Simulation summary

Task: estimate the DFT-PBEsol result for an individual Ir atom on the (10$\bar{1}$0) surface of Ru.
Answer: shortest distance to an Ru atom at the most stable adsorption site 2.53 Å, vertical distance above the outermost atom of the clean surface, at the minimum-energy site 1.46 Å, atoms-in-molecules (AIM) charge at the lowest-energy site -0.32 e and magnitude of the adatom's Hirshfeld magnetic moment (spin only) at the lowest-energy site 0.00 μ_B